Simulation summary

transition state of the ligand-exchange reaction RhF6 + SiH3N(CH3)2 → Rh(N(CH3)2)F5 + SiH3F in the gas phase, quartet path
functional: ωB97X-D3(BJ)
magnitude of ν_imag: 172 cm-1
q_Hirshfeld (first reactant fragment): -0.31 e
total spin population on the atoms of the first reactant: 2.01

V_Si near the nitrided SiO2/4H-SiC interface on the polar faces, 3.8 Å into the 4H-SiC from interface 2, the C face, (000-1), of 4H-SiC against nitrided SiO2, at a site bonded to 4 C
functional: r²SCAN
remark: one site in one model; shallow levels aren't counted; the defect moves or rebonds away from this site; its rebonding leaves an atom further out short of a bond
equilibrium charge state for EF = E_VBM of 4H-SiC: 2 e
stable charge state for EF at the 4H-SiC conduction band minimum: -3 e

gaseous LaCl3(OMe2), name: trichloro(dimethyl ether)lanthanum
functional: G0W0@ωB97X-D3(BJ)//ωB97X-D3(BJ)
remark: not checked against measurements
binding energy of occupied level 1, counted from the highest, with levels of like energy grouped: 10.9 eV
binding energy of occupied level 2, counted from the highest, with levels of like energy grouped: 11.2 eV
binding energy of occupied level 3, counted from the highest, with levels of like energy grouped: 11.7 eV
binding energy of occupied level 4, counted from the highest, with levels of like energy grouped: 12.5 eV
binding energy of occupied level 5, counted from the highest, with levels of like energy grouped: 14.3 eV
binding energy of occupied level 6, counted from the highest, with levels of like energy grouped: 15.3 eV

clean (101)-oriented anatase-type TiO2 surface, F atom (bonded to Xe) of intact adsorbed XeF2, adsorption density 0.86 nm⁻²
functional: r²SCAN ΔSCF on r²SCAN+rVV10 geometries
remark: its lab check passed, but had no case like this; at best metastable, as a reacted form is lower; less sure, as electrons probably drifted into a level that the hole pulls down
F 1s core-level binding energy (CLBE, from the surface's pre-adsorption vacuum level, aligned to one measured peak): 690.94 eV

α-cristobalite SiO2(101) slab with 4.9 single Si–OH groups per square nanometer of surface, reaction Si-O-H* + ZrCl4 → Si-O-ZrCl3* + HCl (next cycle's ligand exchange; following O-H* + SiCl4 → O-SiCl3* + HCl and then O-SiCl3* + H2O → O-SiCl2(OH)* + HCl and then O-SiCl2(OH)* + H2O → O-SiCl(OH)2* + HCl and then O-SiCl(OH)2* + H2O → O-Si(OH)3* + HCl; the grafted Si is bonded to one O of the surface), in-plane supercell area of 1.63 nm²
functional: r²SCAN+rVV10
TS bond length of the new H-Cl bond: 1.37 Å
TS bond length of the new Zr-O bond: 2.05 Å
saddle-point distance R(O···H) of the bond broken in the reaction: 1.55 Å
saddle-point distance R(Zr···Cl) of the bond broken in the reaction: 2.79 Å
transition-state ν_imag (lower bound): 223 cm-1

MoOF4* on CH3-precovered Mo(110), 7.1 CH3 nm⁻², in-plane cell area 1.12 nm²
functional: RPBE//rev-vdW-DF2
remark: the same calculation in rev-vdW-DF2 missed its lab check on clean surfaces; the layer rearranges into a higher form than its reference, and a lower one may exist
adsorption energy ΔE_ads (exothermic negative): 0.61 eV

diamond-cubic germanium, complex formed by substitutional aluminum and substitutional antimony, trigonal C_3v center with net charge 0, cell parameters taken from experiment
functional: GGA-PBEsol
Al–Ge separation averaged over 3 neighbours of the defect's aluminum atom (64-site supercell, single-k-point sampling): 2.422 Å

bare zinc-blende ZnS(110), etch step *Zn + *SH + HCl(g) → *Zn-Cl + H2S(g) (HCl turning SH into H2S; once the site has reacted with 1 HCl), 1.22 nm² cell
functional: rev-vdW-DF2//r²SCAN+rVV10
remark: not checked against measurements; other bonds change too
overall reaction energy at the most favorable site found, separated reactants to separated products: -0.12 eV

amorphous Ga-Zn oxide (Ga:Zn = 1:1), Ga atom (bonded to 3 O; to 4 O without the defect; 1.34 Å from the defect) at an O vacancy with one H 3.9 Å away (charge -1; as H on metal; the missing O was bonded to 3 Ga; the metals nearest to the vacant site are Ga at 1.3 Å, Ga at 1.5 Å, Zn at 1.8 Å, Zn at 3.2 Å and Zn at 3.3 Å)
functional: HSE06 on r²SCAN geometries
remark: such values missed their lab check; a learned potential made the glass; metals trap two of the electrons
⁷¹Ga quadrupole coupling constant (C_Q): 18.9 MHz

aqueous cleavage of the Sn-O bond of Sn(CH3)(OH)2-OSn(OH)2CH3 (a cluster model of a tin-oxo resist) by Cl⁻, 3 added explicit waters, c(etchant) = 1 mol/L, via initial addition of the new group to the metal
functional: r²SCAN-D4/SMD//B3LYP-D4
remark: this method missed its lab check; includes the metal's uptake of water; the metal may hold too few waters; forms with a further bridge, which can be much lower, were left out
free energy of the pre-reaction complex with respect to the isolated reactants at 25 °C: -15.0 kJ mol⁻¹
G_rel of the 1st TS (forming Sn–Cl bond, 25 °C, zero at separated reactants): -7.6 kJ mol⁻¹
ΔG(isolated reactants → transition state 2) for cleavage of the Sn–O bond at 25 °C: -8.2 kJ mol⁻¹
ΔG(separated reactants → product complex) at 25 °C: -21.5 kJ mol⁻¹

Ta at the Σ3 (112)[1-10] symmetric tilt grain boundary (coherent twin) in bcc W, substituting for W, 8.13 solute atoms per nm²
functional: PBEsol + Landauer transport
remark: the same calculation in r2SCAN missed its lab check on pure metals' clean boundaries; the solute hardly binds there; the solute's site lies off the boundary plane; may not be converged
solute-induced increase in specific grain boundary resistance: 0.228 fΩ m²
specific resistance (resistance × area): 1.19 fΩ m²
mean electron reflection probability: 52.3 %
Landauer conductance divided by cross-sectional area: 0.4392 ×10¹⁵ S/m²

gas-phase dissociative ionization e⁻ + PMe2Ph → PMePh + CH3⁺ + 2 e⁻
functional: CCSD(T)//ωB97X-D3(BJ)
remark: not checked against measurements
thermochemical threshold Eth(0 K): 12.76 eV

amorphous-phase Ga2O3, O atom (bonded to 3 Ga at 1.79 to 1.93 Å), pristine structure from quench run 7
functional: LAK on r²SCAN geometries
remark: such values missed their lab check; a learned potential made the glass; the sign means little, as η is near 1
C_Q (e²qQ/h) of ¹⁷O: -4.36 MHz

elementary step CHC(O)CCO* + * → CHC(C)O* + CO* on Ir(100)
functional: harmonic transition-state theory on r²SCAN+rVV10//rev-vdW-DF2
remark: the same calculation in rev-vdW-DF2 missed its lab check on barriers
log10(k1/s⁻¹), forward step, T = 200 °C: 9.5
log10(k1/s⁻¹), forward step, T = 300 °C: 10.2
log10(k1/s⁻¹), forward step, T = 400 °C: 10.7
log10 of the site-normalized backward rate constant in s⁻¹ at unit coverages, 300 °C: 1.2

gaseous Fe(C6H12NS2)3 (C6H12NS2 has SMILES CCN(C(=S)[S-])C(C)C), from the solid, SG P21/c, 4 formula units in the primitive cell
functional: r²SCAN on an unrelaxed geometry taken from a crystal
energy of S = 3/2 above S = 1/2: 54 kJ mol⁻¹
energy of S = 5/2 above S = 1/2: 61 kJ mol⁻¹

bare (100) facet of MgO, ligand transfer O* + NbCl5 → O-NbCl4* + Cl*, which hands Cl to a top Mg atom (originally bonded to 5 O), surface area of 1.41 nm² per cell
functional: r²SCAN+rVV10
remark: the saddle may be that of another motion
r(Cl-Mg) at the TS, bond formed: 3.96 Å
r(Nb-O) at the TS, bond formed: 1.83 Å
interatomic Nb-Cl distance in the activated complex (bond cleaved by the reaction): 4.16 Å
ν_imag of the transition state (lower bound): 42 cm-1

reaction Hf(CH3NCH2)(N(CH3)2)2(Cp)* → Hf(N(CH3)2)2(Cp)* + CH3NCH2* on Si-terminated HfSi(210) (axes b < c < a)
functional: RPBE//rev-vdW-DF2
remark: this method puts whole depositions too far uphill
ΔrE for separately adsorbed species: -0.74 eV

amorphous indium gallium oxide with an atomic In:Ga ratio of 1:1, O atom (bonded to 2 In and 1 Ga; 3.09 Å from the defect) at an O vacancy (charge 0; the missing O was bonded to 3 In and 1 Ga; nearest metals Ga at 1.6 Å, In at 2.1 Å, In at 2.6 Å, In at 2.6 Å and Ga at 3.6 Å)
functional: HSE06 on r²SCAN geometries
remark: such values missed their lab check; a learned potential made the glass
C_Q (e²qQ/h) of ¹⁷O: 5.42 MHz

elementary step CH3N(CH)CH2CH2N(CH3)CH3* + * → CH3N(CH3)CH2CH2NCH3* + CH* on Al-terminated Ni2Al3(10-11)
functional: harmonic transition-state theory on RPBE//rev-vdW-DF2
log10(k1/s⁻¹), forward step, T = 200 °C: 5.4
log10(k1/s⁻¹), forward step, T = 300 °C: 6.8
log10(k1/s⁻¹), forward step, T = 400 °C: 7.8
log10 of the site-normalized backward rate constant in s⁻¹ at unit coverages, 300 °C: -9.5

amorphous In-Ga-Zn-O (In:Ga:Zn = 3:1:2), Zn atom (bonded to 5 O; 3.51 Å from the defect) at interstitial H (charge +1; as a hydroxyl; nearest metals In at 2.5 Å, Ga at 2.5 Å, In at 2.6 Å, In at 2.7 Å and Zn at 2.8 Å)
functional: r²SCAN
remark: not checked against measurements; a learned potential made the glass; without the cell's charged background, about 0.2 eV higher per unit of positive charge; with the core hole its sign may differ
initial-state Zn 1s core-level shift (CLS) from the mean Zn binding energy in the defect-free film: -0.06 eV
initial-state Zn 1s core-level binding energy shift relative to the same atom in the defect-free structure: 0.08 eV

β-Si3N4(10-10) surface with 4.5 NH2 and 4.5 NH groups per nm², surface N atom (bonded to 3 H and Si; donating an H bond to Br, donating 2 H bonds to N; level with the adsorbate-free surface's top heavy atom) beside reacted HBr (split into Br (with no bond to the surface) and H (on N)), adsorption density 0.76 nm⁻²
functional: HSE06 ΔSCF on r²SCAN+rVV10 geometries
remark: its lab check passed, but had no case like this; other products may be lower
N 1s core-level binding energy (CLBE, from the surface's pre-adsorption vacuum level, aligned to one measured peak): 404.34 eV
N 1s chemical shift referenced to the substrate's own N 1s line: 2.94 eV

freestanding Hf0.5Zr0.5O2 membrane with (110) faces and 4 cation layers, derived from the centrosymmetric Pbcn polymorph, Miller indices referred to a 5.0 × 5.7 × 5.2 Å cell, alternating Hf and Zr planes, 2 H2O adsorbed per 39 Å² cell on each surface
functional: one-shot HSE06 on r²SCAN+rVV10 orbitals and geometries
remark: not checked against measurements
relative energy ΔE taking the bulk m-phase (P21/c) and isolated H2O at 0 K as zero: 82.8 meV per cation
relative energy of the parent bulk polymorph, referenced to bulk monoclinic P21/c: 82.6 meV per cation

monoclinic ZrO2 (space group P21/c), C on O's site next to Cl on O's site, charge 0, spin 1/2, on the O site with 4 Zr at a mean 2.21 Å and the O site with 3 Zr at a mean 2.09 Å, about C1 symmetry, nucleus: Zr with 5 O at 2.06 to 2.26 Å, 1 C at 2.31 Å and 1 Cl at 2.43 Å, 2.31 Å from the atom with the most spin
functional: DD-PBE0 on HSE06 geometries
remark: this charge is never the stable one
⁹¹Zr nuclear quadrupole coupling constant (NQCC): -25.0 MHz
spin density integrated over the atom's Voronoi cell: 0.039 electrons

monolayer α-In2Se3-type Ga2S2Se whose planes run S, Ga, S, Ga, Se from the bottom, AbCaB structure with sixfold metals and centred central anion on the polar form's lattice, measured from the polar form whose fourfold metal lies below
functional: HSE06 on r²SCAN+rVV10 geometries
remark: not checked against measurements
E − E_polar: 588.69 meV per 5-atom cell

amorphous In-Ga-Zn-O (In:Ga:Zn = 2:1:1), Zn atom (bonded to 4 O; 3.96 Å from the defect) at an O vacancy with one H 2.2 Å away (charge -1; as H on metal; the missing O was bonded to 1 In and 2 Ga; the metals nearest to the vacant site are Ga at 1.0 Å, Ga at 1.8 Å, In at 2.7 Å, In at 3.0 Å and Zn at 3.4 Å)
functional: LAK on r²SCAN geometries
remark: such values missed their lab check; a learned potential made the glass; metals trap two of the electrons, and in HSE06 such forms are almost never as stable as charge +1; the sign means little, as η is near 1
C_Q(⁶⁷Zn): -20.0 MHz

4H-silicon carbide (space group P63mc), complex formed by substitutional chlorine on the carbon site and substitutional nitrogen on the carbon site, lowest-energy configuration for each charge state
functional: r²SCAN
remark: not checked against measurements
lowest diagonal component of the elastic dipole tensor in its principal axes, for charge state +1 and a Fermi level at the valence band edge (positive if it swells the crystal): 6.6 eV
middle eigenvalue of the elastic dipole tensor, charge state +1, EF at the valence band maximum (positive for lattice expansion): 14.4 eV
largest elastic dipole eigenvalue at charge +1, Fermi energy at the valence-band maximum (positive if the lattice expands): 32.9 eV

ferroelectric orthorhombic hafnium oxide, complex formed by substitutional silicon on the hafnium site and substitutional titanium on the hafnium site, charge 0, C1 symmetry, atom: the defect's Si, with 5 O as neighbours
functional: r²SCAN
Einstein frequency along the stiffest axis (all other atoms fixed): 546 cm-1
second-highest vibrational wavenumber from the single-atom partial Hessian (all other atoms frozen): 494 cm-1
lowest principal Einstein frequency of the atom with the rest of the lattice held fixed: 386 cm-1

amorphous indium zinc oxide with an atomic In:Zn ratio of 2:1, O atom (bonded to 3 In and 1 Zn; 3.00 Å from the defect) at an O vacancy holding one H (charge -1; as H on metal; the missing O was bonded to 3 In and 1 Zn; nearest metals In at 1.9 Å, In at 2.1 Å, In at 2.6 Å, Zn at 2.7 Å and In at 2.9 Å)
functional: HSE06 on r²SCAN geometries
remark: such values missed their lab check; a learned potential made the glass; it may ionize in a larger cell; metals trap two of the electrons, and in HSE06 such forms are almost never as stable as charge +1
C_Q (e²qQ/h) of ¹⁷O: 1.39 MHz

Si-site Sb at the commensurate tetragonal WSi2(110)/TiN(111) heterointerface, N-terminated on the TiN side, most stable site, solute coverage 1 atom per 0.71 nm², 4:9 coincidence cell, 0.2° rotation, TiN strained 1.2% and 0.4%
functional: r²SCAN
remark: an idealized interface, with no sites tried inside the TiN
minimum Sb-Si distance from the solute: 2.79 Å
minimum Sb-W distance from the solute: 2.79 Å
minimum Sb-N distance from the solute: 2.92 Å
minimum Sb-Ti distance from the solute: 3.56 Å
net atomic charge of the Sb solute (Bader): 0.25 e
atomic volume of the Sb solute (Voronoi): 19.6 Å³

InAlP2 (space group P-4m2), substitutional molybdenum on the aluminum site
functional: r²SCAN with HSE06 band edges
remark: such peaks were too low in GaN
luminescence band maximum for radiative capture of a hole by the defect with charge 0: 1.15 eV

atomic H adsorbed on Al/Rh-terminated RhAl(110) precovered with 11.9 H per nm², 1.01 nm² cell
functional: rev-vdW-DF2
net Bader charge of the adsorbate: -0.28 e
work function shift upon adsorption: -0.10 eV
ω_max of the adsorbate (harmonic): 1774 cm-1

HfSiO4 (space group I41/amd), vacancy of Hf next to interstitial H, charge -1, atom: O with 1 O at 1.49 Å, 1 Si at 1.71 Å and 1 Hf at 2.36 Å, 2.3 Å from the defect
functional: r²SCAN ΔSCF
remark: such values missed their lab check
initial-state contribution to the O 1s core-level shift relative to the perfect crystal: 2.30 eV